Compound; Space group; Case; Theory; Result
Cd3SeTe2; P-3m1; -; SevenNet-l3i5 (machine-learned potential); heat of formation -0.34 eV atom⁻¹
rhombohedral InGa3Al2P6; R3, no. 146; -0.5% uniaxial strain parallel to [1-100]; PET-MAD-S 1.6+D3(BJ) (machine-learned potential); volume 20.8 Å^3/atom